Calculated properties

formula; space group; system; functional; remark; result
zinc-blende GaAs; F-43m; Ga-site Si adjacent to a Ga vacancy, ground-state configuration in each charge state; DD-r²SCAN; -; "lowest principal value of the elastic dipole (positive if it expands the crystal) (charge -2, Fermi level at the valence band top) -8.9 eV; middle principal value of the elastic dipole (positive if it expands the crystal) (charge -2, Fermi level at the valence band top) -8.5 eV; highest principal value of the elastic dipole (positive if it expands the crystal) (charge -2, Fermi level at the valence band top) -7.3 eV"
α-Al2O3; R-3c; Al-site Ca adjacent to a H interstitial defect, ground-state configuration in each charge state; r²SCAN; "the supercell may bias an open shell's anisotropy; not checked against measurements"; "lowest principal value of the elastic dipole (positive if it expands the crystal) (charge +1, Fermi level at the valence band top) 17.1 eV; middle principal value of the elastic dipole (positive if it expands the crystal) (charge +1, Fermi level at the valence band top) 23.9 eV; highest principal value of the elastic dipole (positive if it expands the crystal) (charge +1, Fermi level at the valence band top) 27.7 eV"
4H-SiC; -; Si-site As adjacent to a Si vacancy, ground-state configuration in each charge state; DD-r²SCAN; not checked against measurements; "lowest principal value of the elastic dipole (positive if it expands the crystal) (charge -2, Fermi level at the valence band top) 3.0 eV; middle principal value of the elastic dipole (positive if it expands the crystal) (charge -2, Fermi level at the valence band top) 7.8 eV; highest principal value of the elastic dipole (positive if it expands the crystal) (charge -2, Fermi level at the valence band top) 15.0 eV"
ZrSiO4; I41/amd; interstitial K, in the lowest form on its migration path; HSE; not checked against measurements; "lowest principal value of the elastic dipole (positive if it expands the crystal) (charge +1, Fermi level at the valence band top) 8.2 eV; middle principal value of the elastic dipole (positive if it expands the crystal) (charge +1, Fermi level at the valence band top) 25.5 eV; highest principal value of the elastic dipole (positive if it expands the crystal) (charge +1, Fermi level at the valence band top) 26.8 eV"
alpha-quartz GeO2; -; O-site F adjacent to Ge-site Hf, ground-state configuration in each charge state; r²SCAN; not checked against measurements; "lowest principal value of the elastic dipole (positive if it expands the crystal) (charge +1, Fermi level at the valence band top) -1.1 eV; middle principal value of the elastic dipole (positive if it expands the crystal) (charge +1, Fermi level at the valence band top) 3.7 eV; highest principal value of the elastic dipole (positive if it expands the crystal) (charge +1, Fermi level at the valence band top) 5.9 eV"
ordered Hf0.5Zr0.5O2; Pc; Hf-site Ta adjacent to Zr-site Y, alloy with ordered site occupancies, energetically preferred defect structure taken separately for each charge; r²SCAN; not checked against measurements; "lowest principal value of the elastic dipole (positive if it expands the crystal) (charge 0) 2.3 eV; middle principal value of the elastic dipole (positive if it expands the crystal) (charge 0) 3.2 eV; highest principal value of the elastic dipole (positive if it expands the crystal) (charge 0) 7.0 eV"
monoclinic ZrO2; P21/c; O-site N adjacent to Zr-site Y, ground-state configuration in each charge state; HSE; "the supercell may bias an open shell's anisotropy; not checked against measurements"; "lowest principal value of the elastic dipole (positive if it expands the crystal) (charge +3, Fermi level at the valence band top) 10.6 eV; middle principal value of the elastic dipole (positive if it expands the crystal) (charge +3, Fermi level at the valence band top) 12.4 eV; highest principal value of the elastic dipole (positive if it expands the crystal) (charge +3, Fermi level at the valence band top) 22.6 eV"
periclase (MgO); -; Au interstitial defect, in the energetically most favorable arrangement on its migration route; HSE; not checked against measurements; "lowest principal value of the elastic dipole (positive if it expands the crystal) (charge +1, Fermi level at the valence band top) 26.2 eV; middle principal value of the elastic dipole (positive if it expands the crystal) (charge +1, Fermi level at the valence band top) 38.3 eV; highest principal value of the elastic dipole (positive if it expands the crystal) (charge +1, Fermi level at the valence band top) 44.3 eV"
cubic InP; F-43m; In-site Ni, ground-state configuration in each charge state; DD-r²SCAN; -; "lowest principal value of the elastic dipole (positive if it expands the crystal) (charge -1, Fermi level at the valence band top) -8.6 eV; middle principal value of the elastic dipole (positive if it expands the crystal) (charge -1, Fermi level at the valence band top) -8.6 eV; highest principal value of the elastic dipole (positive if it expands the crystal) (charge -1, Fermi level at the valence band top) -5.0 eV"
wurtzite AlN; P63mc; Y on Al's site next to Zn on Al's site, in its lowest form at each charge; r²SCAN; not checked against measurements; "lowest principal value of the elastic dipole (positive if it expands the crystal) (charge +1, Fermi level at the valence band top) 16.9 eV; middle principal value of the elastic dipole (positive if it expands the crystal) (charge +1, Fermi level at the valence band top) 20.0 eV; highest principal value of the elastic dipole (positive if it expands the crystal) (charge +1, Fermi level at the valence band top) 23.7 eV"
Pt; Fm-3m; Mo on Pt's site next to a vacancy of Pt, in the lowest form on its migration path; GGA-PBEsol; this method missed its lab check; "lowest principal value of the elastic dipole (positive if it expands the crystal) -13.2 eV; middle principal value of the elastic dipole (positive if it expands the crystal) -12.4 eV; highest principal value of the elastic dipole (positive if it expands the crystal) -12.4 eV"
wurtzite GaN; -; Ga-site Cd adjacent to a Li interstitial defect, ground-state configuration in each charge state; HSEsol; not checked against measurements; "lowest principal value of the elastic dipole (positive if it expands the crystal) (charge +1, Fermi level at the valence band top) 13.9 eV; middle principal value of the elastic dipole (positive if it expands the crystal) (charge +1, Fermi level at the valence band top) 16.7 eV; highest principal value of the elastic dipole (positive if it expands the crystal) (charge +1, Fermi level at the valence band top) 17.3 eV"